First-principles data

DFT-PBE predicts that a (10-10) slab of 1T-lithium titanium disulfide (P-3m1) has a surface energy of 0.57 J/m2.
DFT-r2SCAN predicts that a (10-11) slab of hexagonal GeRuSc (P-62m) has a surface energy of 1.97 J/m2.
DFT-PBE gives a (100) slab of A15 AlMo₃ (same facet, different termination) a surface energy of 2.80 J/m2.
DFT-r2SCAN gives a (11-20) slab of rhombohedral Er₃Pt₄ (R-3) a surface energy of 1.34 J/m2.
r2SCAN+rVV10 gives a (10-10) slab of hexagonal antiperovskite Ba₃NSb a surface energy of 0.56 J/m2.
r2SCAN+rVV10 gives a (0001) slab of trigonal CaCs₂Te₂ (P-3m1) a surface energy of 0.11 J/m2.
r2SCAN+rVV10 predicts that the (01-13) surface of MgI (P-3m1) has a surface energy of 0.18 J/m2.
DFT-r2SCAN predicts that the (112) surface of Pt5GaP (P4/mmm) has a surface energy of 1.47 J/m2.
r2SCAN+rVV10 gives a (01-12) slab of rhombohedral BiAs (bismuth arsenide) (R3m) a surface energy of 0.49 J/m2.
DFT-r2SCAN gives a (101) slab of tetragonal BaBe₄Si₃ (P4/mmm) a surface energy of 0.55 J/m2.
DFT-r2SCAN gives a (001) slab of orthorhombic AlPtSr (Pnma) a surface energy of 0.83 J/m2.
DFT-PBE gives a (110) slab of C11b molybdenum disilicide a surface energy of 2.17 J/m2.